Computed values

Sr₂PtGe₂ (space group Immm) | r2SCAN | volume 25.1 Å³/atom
Li₂VOF₄ (space group Cmcm) | r2SCAN+U | volume 11.2 Å³/atom
PbTi₂O₆ (space group C2/m) | DD-RSH-CAM with spin-orbit coupling | computed excess of the least direct gap over the band gap by DD-RSH-CAM 0.38 eV
Ca₂RuGe₂ (space group C2/m) | r2SCAN | volume 21.7 Å³/atom